First-principles data

According to r2SCAN, the (110) surface of silver antimony ditelluride (Fd-3m) (15.0 Å film) has a surface energy γ of 0.27 J m-2.

According to PBEsol, a neutral Al vacancy (14-fold site) in MnCo3Al4 (P4/mmm) (32-atom cell, from the pure elements) has an E_form of 3.22 eV.

According to AM05, Ni substituting for Pd in BaCa3Pd (Pm-3m) (1 in 8) (remark: doubtful: it includes the strain energy of another functional's geometry) has a substitution energy E_sub of 1.68 eV.

At the SevenNet-0 (machine-learned potential) level, Fe at the Cu position (Fe_{Cu}) (next to 6 Ag and 6 Cu) in Ag2Cu3 (P42/m) (1 in 18) shows a substitution energy E_sub of 0.99 eV.

At the r2SCAN level, the (101) surface of Ir2AuSi2 (I4/mmm) (6.9 Å film) shows a ⟨d_NN⟩ of 2.387 Å, a slab thickness between the outermost nuclei of 5.818 Å and a minimum interatomic distance of 2.266 Å.

At the MACE-MPA-0 (machine-learned potential) level, the (010) surface of Sn5GeSe6 (C2/m) (12.5 Å film) shows a surface energy γ of 0.15 J m-2.

At the PBEsol level, Zn substituting for Al in Sc3RhAl3Si2 (P-62m) (1 in 9) shows a substitution energy E_sub of 0.29 eV.

At the PET-OMat-S (machine-learned potential) level, the (010) surface of V2Se3 (P21/m) (6.5 Å film) shows a surface energy γ of 0.59 J m-2.

At the PBEsol level, neutral Ca on the Ir site (Ca_{Ir}) in BaCaIr2N2 (P-4m2) (24-atom cell, from the pure elements) (remark: doubtful) shows an E_form of 0.85 eV.

According to PET-OMat-S (machine-learned potential), MgGa2Se3Te (C2) has a cell volume per atom of 28.1 Å³/atom.

According to r2SCAN, Zn4SSe2Te (Cm) has an a of 13.38 Å, a b-axis lattice constant of 4.043 Å and a c-axis lattice parameter of 6.988 Å.

At the PET-OMat-S (machine-learned potential) level, Sr4Sn2SbP3 (Cm) shows a formation energy of -0.79 eV atom⁻¹.

At the r2SCAN level, MgNiO2 (P-6m2) (remark: doubtful: the run may have ended in a false, metastable or unconverged electronic or spin state) shows a D(E) averaged from about 0.4 eV below to about 0.4 eV above E_F of 0.311 states/eV per atom and a near-E_F spin polarization of -86.85 %.

At the HISS level, Zr2TiGa2 (P4/mbm) shows a D(E) averaged from about 0.2 eV below to about 0.2 eV above E_F of 0.308 states/eV per atom, a near-E_F spin polarization of 16.31 % and a maximum local spin moment of 1.454 μ_B.

According to PBEsol, In substituting for Zn in ZnAs2 (P43212) (1 in 16) has a substitution energy E_sub of 0.69 eV.

According to SOGGA, B substituting for C in SnSi4CGe4 (I-4m2) (1 in 5) has a D(E) averaged from about 0.4 eV below to about 0.4 eV above E_F of 0.157 states/eV per atom.

At the r2SCAN level, neutral Cu on the Mn site (Cu_{Mn}) in MnCu2O5 (C2/m) (32-atom cell) shows a D(E) averaged from about 0.4 eV below to about 0.4 eV above E_F of 0.518 states/eV per atom.

At the HSE06 level, the (001) surface of orthorhombic tricopper germanide (9.0 Å film) shows a calculated E_gap of 0.00 eV.

According to PBEsol, In3AlGaP5 (C2221) (remark: doubtful: it relaxed to a cell whose proportions differ from the given one's by over 8%) has a cell volume per atom of 23.2 Å³/atom.

At the PET-MAD-S 1.6 (machine-learned potential) level, V2CuGa (P21/m) shows a cell volume per atom of 13.2 Å³/atom.

At the mBEEF level, SrCaS4 (P4/nbm) shows a formation energy of -1.53 eV atom⁻¹.

According to PET-MAD-S 1.6 (machine-learned potential), a neutral vacancy on the Se sublattice (V_{Se}) (next to 6 La) in CaLa3Se4 (Pm-3m) (32-atom cell, from the pure elements) has an E_form of 4.98 eV.

At the PET-OMat-S (machine-learned potential) level, Co6Pd (R-3m) shows a cell volume per atom of 11.6 Å³/atom.

At the MACE-MPA-0 (machine-learned potential) level, BaLaSi2 (Cmcm) shows a formation energy of -0.60 eV atom⁻¹.